First-principles data

1. MgCl2 (space group Pna21): r²SCAN (remark: doubtful) orientationally averaged effective hole mass (harmonic average) 4.908 m_0
2. ZrSnF$_{6}$ (space group No. 13), 2D sheet, 2 layers: rev-vdW-DF2 orientationally averaged effective hole mass (harmonic average) 2.305 m_0
3. Sc2InGaO6 (space group R3): PBE orientationally averaged effective hole mass (harmonic average) 1.463 m_0
4. AgP$_{2}$SbSe$_{6}$ (space group No. 5), 2D sheet, 2 layers: r2SCAN+rVV10 orientationally averaged effective hole mass (harmonic average) 1.010 m_0
5. ZrHf$_{3}$S$_{5}$Se$_{3}$ (space group No. 6): r2SCAN+rVV10 orientationally averaged effective hole mass (harmonic average) 0.316 m_0
6. AlIn$_{2}$As$_{3}$ (space group No. 6): PBE+D3 (remark: doubtful: the gap is so narrow that the bands may be inverted) orientationally averaged effective hole mass (harmonic average) 0.060 m_0
7. Zn$_{6}$Se$_{3}$Te$_{2}$S (space group No. 1): PBE+D3(BJ) orientationally averaged effective hole mass (harmonic average) 0.412 m_0
8. SnZrO4, sheet: optB88-vdW orientationally averaged effective hole mass (harmonic average) 1.859 m_0